Calculated properties

Calculations on Ac4N3 (R-3m) with r2SCAN+D4 yield a shear elastic modulus of 21 GPa and a modulus of elasticity of 58 GPa.

Calculations on Er5Si3 (P63/mcm) with r²SCAN yield a ΔHf of -0.8 eV atom⁻¹.